DFT-LDA gives monoclinic Bi2RuTiO6 (C2/m) (at 16 GPa) a density of states within about 0.2 eV of the Fermi level of 0.336 states/eV per atom.
MACE-MPA-0 (machine-learned potential) gives monoclinic Mg3Y2Co2 (C2/m) a volume of 21.0 Å³/atom.
DFT-LDA gives rhombohedral Li3AuF6 (R3) (remark: doubtful: it includes the strain energy of another functional's geometry) an energy of formation of -2.20 eV/atom.
GGA-PBEsol predicts that hexagonal CeV2 (P6/mmm) (on the lattice of LuV2) (remark: doubtful: the cells may be in different spin or electronic states, so their differences needn't come from the stated change) has an elastic constant C11 of 77.08 GPa, an elastic constant C12 of 147.1 GPa, an elastic constant C13 of 149.2 GPa, an elastic constant C33 of 4.67 GPa and an elastic constant C44 of -58.91 GPa.